1. nickel tungstate (NiWO4) (C2/m): r2SCAN+U rms displacement at 298 K (O, a) 0.085 Å, rms displacement at 298 K (O, b) 0.086 Å, rms displacement at 298 K (O, c) 0.086 Å
2. GaMoO6W (Pc): r2SCAN+U rms displacement at 298 K (Ga, a) 0.065 Å, rms displacement at 298 K (Ga, b) 0.065 Å, rms displacement at 298 K (Ga, c) 0.060 Å, rms displacement at 298 K (W, a) 0.054 Å, rms displacement at 298 K (W, b) 0.054 Å, rms displacement at 298 K (W, c) 0.052 Å
3. In2Si2O7 (C2/m): DFT-r2SCAN rms displacement at 298 K (O, a) 0.080 Å, rms displacement at 298 K (O, b) 0.090 Å, rms displacement at 298 K (O, c) 0.087 Å
4. GaLa3NiS7 (P63): DFT-r2SCAN rms displacement at 298 K (La, c) 0.103 Å, rms displacement at 298 K (La, perpendicular to c) 0.090 Å, rms displacement at 298 K (Ni, c) 0.102 Å, rms displacement at 298 K (Ni, perpendicular to c) 0.096 Å, rms displacement at 298 K (Ga, c) 0.082 Å, rms displacement at 298 K (Ga, perpendicular to c) 0.099 Å
5. IrO6Sr3Y (R-3c): DFT-r2SCAN rms displacement at 298 K (Sr, c) 0.076 Å, rms displacement at 298 K (Sr, perpendicular to c) 0.075 Å, rms displacement at 298 K (Y, c) 0.058 Å, rms displacement at 298 K (Y, perpendicular to c) 0.066 Å, rms displacement at 298 K (Ir, c) 0.051 Å, rms displacement at 298 K (Ir, perpendicular to c) 0.057 Å
6. Cu3S3SeV (R3m): DFT-r2SCAN rms displacement at 298 K (Cu, c) 0.111 Å, rms displacement at 298 K (Cu, perpendicular to c) 0.113 Å, rms displacement at 298 K (V, c) 0.077 Å, rms displacement at 298 K (V, perpendicular to c) 0.079 Å, rms displacement at 298 K (Se, c) 0.086 Å, rms displacement at 298 K (Se, perpendicular to c) 0.101 Å
7. CoGaTeO6 (P42nm): r2SCAN+U rms displacement at 298 K (O, c) 0.057 Å, rms displacement at 298 K (O, perpendicular to c) 0.071 Å
8. Al2Se4Te (I4/m): r2SCAN+rVV10 rms displacement at 298 K (Al, c) 0.086 Å, rms displacement at 298 K (Al, perpendicular to c) 0.113 Å, rms displacement at 298 K (Te, c) 0.096 Å, rms displacement at 298 K (Te, perpendicular to c) 0.116 Å, rms displacement at 298 K (Se, c) 0.098 Å, rms displacement at 298 K (Se, perpendicular to c) 0.106 Å
9. Bi4SnTe7 (P-3m1): r2SCAN+rVV10 rms displacement at 298 K (Bi, c) 0.132 Å, rms displacement at 298 K (Bi, perpendicular to c) 0.112 Å, rms displacement at 298 K (Sn, c) 0.130 Å, rms displacement at 298 K (Sn, perpendicular to c) 0.115 Å, rms displacement at 298 K (Te, c) 0.114 Å, rms displacement at 298 K (Te, perpendicular to c) 0.102 Å
10. B2GdLi3O6 (P21/c): DFT-r2SCAN rms displacement at 298 K (B, a) 0.074 Å, rms displacement at 298 K (B, b) 0.081 Å, rms displacement at 298 K (B, c) 0.076 Å, rms displacement at 298 K (O, a) 0.084 Å, rms displacement at 298 K (O, b) 0.098 Å, rms displacement at 298 K (O, c) 0.085 Å
11. Rb2S4Zn3 (Ibam): DFT-r2SCAN rms displacement at 298 K (Rb, a) 0.156 Å, rms displacement at 298 K (Rb, b) 0.141 Å, rms displacement at 298 K (Rb, c) 0.154 Å, rms displacement at 298 K (Zn, a) 0.110 Å, rms displacement at 298 K (Zn, b) 0.115 Å, rms displacement at 298 K (Zn, c) 0.124 Å
12. As3Cs5Ge (Pnma): r2SCAN+rVV10 rms displacement at 298 K (Cs, a) 0.179 Å, rms displacement at 298 K (Cs, b) 0.164 Å, rms displacement at 298 K (Cs, c) 0.187 Å, rms displacement at 298 K (Ge, a) 0.126 Å, rms displacement at 298 K (Ge, b) 0.123 Å, rms displacement at 298 K (Ge, c) 0.136 Å
13. scandium tantalate (ScTaO4) (P21/c): DFT-r2SCAN rms displacement at 298 K (O, a) 0.074 Å, rms displacement at 298 K (O, b) 0.077 Å, rms displacement at 298 K (O, c) 0.074 Å
14. NaBa2AgO4 (P4/mmm): DFT-r2SCAN rms displacement at 298 K (O, c) 0.116 Å, rms displacement at 298 K (O, perpendicular to c) 0.085 Å
15. BaGa2Se4 (Cccm): r2SCAN+rVV10 rms displacement at 298 K (Ba, a) 0.141 Å, rms displacement at 298 K (Ba, b) 0.108 Å, rms displacement at 298 K (Ba, c) 0.110 Å, rms displacement at 298 K (Ga, a) 0.091 Å, rms displacement at 298 K (Ga, b) 0.118 Å, rms displacement at 298 K (Ga, c) 0.122 Å
16. HfLa2O5 (Pnma): DFT-r2SCAN rms displacement at 298 K (O, a) 0.090 Å, rms displacement at 298 K (O, b) 0.079 Å, rms displacement at 298 K (O, c) 0.097 Å
17. Ca2K3Te6U (C2/m): r2SCAN+rVV10 rms displacement at 298 K (U, a) 0.095 Å, rms displacement at 298 K (U, b) 0.093 Å, rms displacement at 298 K (U, c) 0.103 Å, rms displacement at 298 K (Te, a) 0.116 Å, rms displacement at 298 K (Te, b) 0.115 Å, rms displacement at 298 K (Te, c) 0.118 Å
18. Ba2CoO6Ru (C2/m): r2SCAN+U rms displacement at 298 K (Ru, a) 0.058 Å, rms displacement at 298 K (Ru, b) 0.059 Å, rms displacement at 298 K (Ru, c) 0.058 Å, rms displacement at 298 K (O, a) 0.083 Å, rms displacement at 298 K (O, b) 0.085 Å, rms displacement at 298 K (O, c) 0.085 Å
19. AlAsO6Zn2 (C2/c): DFT-r2SCAN rms displacement at 298 K (Zn, a) 0.076 Å, rms displacement at 298 K (Zn, b) 0.076 Å, rms displacement at 298 K (Zn, c) 0.075 Å, rms displacement at 298 K (Al, a) 0.072 Å, rms displacement at 298 K (Al, b) 0.059 Å, rms displacement at 298 K (Al, c) 0.058 Å
20. K2SrP2O6 (C2/m): DFT-r2SCAN rms displacement at 298 K (P, a) 0.081 Å, rms displacement at 298 K (P, b) 0.087 Å, rms displacement at 298 K (P, c) 0.078 Å, rms displacement at 298 K (O, a) 0.120 Å, rms displacement at 298 K (O, b) 0.129 Å, rms displacement at 298 K (O, c) 0.123 Å
21. La2O2Se (P-3m1): DFT-r2SCAN rms displacement at 298 K (La, c) 0.069 Å, rms displacement at 298 K (La, perpendicular to c) 0.071 Å, rms displacement at 298 K (O, c) 0.083 Å, rms displacement at 298 K (O, perpendicular to c) 0.089 Å, rms displacement at 298 K (Se, c) 0.076 Å, rms displacement at 298 K (Se, perpendicular to c) 0.084 Å
22. Ca2O4Pt (Pbam): DFT-r2SCAN rms displacement at 298 K (Ca, a) 0.073 Å, rms displacement at 298 K (Ca, b) 0.089 Å, rms displacement at 298 K (Ca, c) 0.066 Å, rms displacement at 298 K (Pt, a) 0.058 Å, rms displacement at 298 K (Pt, b) 0.057 Å, rms displacement at 298 K (Pt, c) 0.048 Å
23. Cu2O2STeY2 (P4mm): DFT-r2SCAN rms displacement at 298 K (Y, c) 0.082 Å, rms displacement at 298 K (Y, perpendicular to c) 0.074 Å, rms displacement at 298 K (Cu, c) 0.133 Å, rms displacement at 298 K (Cu, perpendicular to c) 0.144 Å, rms displacement at 298 K (O, c) 0.092 Å, rms displacement at 298 K (O, perpendicular to c) 0.074 Å
24. Rb2Se3 (Cmc21): r2SCAN+rVV10 rms displacement at 298 K (Rb, a) 0.168 Å, rms displacement at 298 K (Rb, b) 0.149 Å, rms displacement at 298 K (Rb, c) 0.162 Å, rms displacement at 298 K (Se, a) 0.142 Å, rms displacement at 298 K (Se, b) 0.152 Å, rms displacement at 298 K (Se, c) 0.154 Å